Within r2SCAN, a neutral lithium vacancy defect (Vac_Li) in CrLi8O6 (space group #185) (Li-rich) is found to have a defect formation enthalpy ΔHf of 2.8 eV.

Within r2SCAN, a neutral oxygen vacancy defect (Vac_O) in spinel CoO4Rh2 (O-rich) is found to have a defect formation enthalpy ΔHf of 3.4 eV.